clean TiN(100), surface Ti atom (bonded to 5 N, and to 2 C of the adsorbate; 0.4 Å above the adsorbate-free surface's top heavy atom) beside intact adsorbed 3-hexyne, coverage 0.86 per nm² | PBEsol ΔSCF on r2SCAN+rVV10 geometries (remark: its lab check passed, but had no case like this; a bond of the surface opens) | Ti 2p3/2 chemical shift referenced to the substrate's own Ti 2p3/2 line: -0.05 eV
bare C54-TiSi2(001), surface Ti atom (bonded to 8 Si, and to O of the adsorbate; 0.1 Å above the adsorbate-free surface's top heavy atom; one of 2 alike) beside reacted MoO2Cl2 (split into ClMoO2 (on Si and Ti) and Cl (on Ti)), coverage 0.64 per nm² | RPBE ΔSCF on r2SCAN+rVV10 geometries (remark: its lab check passed, but had no case like this; the thin slab distorts; the surface is metastable, as it has a lower form; other products may be lower) | Ti 2p3/2 chemical shift referenced to the substrate's own Ti 2p3/2 line: 0.79 eV